barium titanium tin sulfide Ba4TiSn3S12 in I4mm by SevenNet-l3i5 (machine-learned potential) (remark: doubtful: the cell and its end members may not have kept one structure) => energy relative to the composition-weighted average of BaTiS3 and BaSnS3 in their P4mm forms 15.87 meV per atom